LAK on r2SCAN geometries run on a-InGaO (In:Ga = 1:1), In atom (bonded to 6 O; 3.38 Å from the defect) at an O vacancy holding one H (charge -1; as H on metal; the missing O was bonded to 2 In and 2 Ga; nearest metals Ga at 1.9 Å, In at 2.1 Å, In at 2.2 Å, Ga at 2.3 Å and Ga at 3.6 Å) (remark: such values missed their lab check, which had only other elements; a learned potential made the glass; metals trap two of the electrons, and in HSE06 such forms are almost never as stable as charge +1; the sign means little, as η is near 1) finished: quadrupole coupling C_Q of ¹¹⁵In = -189 MHz
r²SCAN run on a-InGaO (In:Ga = 1:2), In atom (bonded to 4 O; to 5 O without the defect; 2.73 Å from the defect) at an O vacancy holding one H (charge +1; as H on metal; the missing O was bonded to 2 In and 1 Ga; nearest metals Ga at 1.9 Å, In at 2.7 Å, Ga at 3.0 Å, Ga at 3.2 Å and In at 3.2 Å) (remark: such values missed their lab check, which had only other elements; a learned potential made the glass; the sign means little, as η is near 1) finished: quadrupole coupling C_Q of ¹¹⁵In = 286 MHz, field-gradient asymmetry η = 0.96
HSE06 on r2SCAN geometries run on a-InGaO (In:Ga = 2:1), In atom (bonded to 6 O; to 5 O without the defect; 2.54 Å from the defect) at an O vacancy (charge +2; the missing O was bonded to 3 In; nearest metals In at 1.8 Å, In at 2.1 Å, In at 2.5 Å, In at 3.3 Å and Ga at 3.3 Å) (remark: such values missed their lab check, which had only other elements; a learned potential made the glass; includes a lasting rearrangement of the glass) finished: quadrupole coupling C_Q of ¹¹⁵In = 136 MHz
HSE06 on r2SCAN geometries run on a-InGaO (In:Ga = 3:1), In atom (bonded to 6 O at 2.09 to 2.36 Å), defect-free quenched configuration #6 (remark: such values missed their lab check, which had only other elements; a learned potential made the glass) finished: quadrupole coupling C_Q of ¹¹⁵In = 179 MHz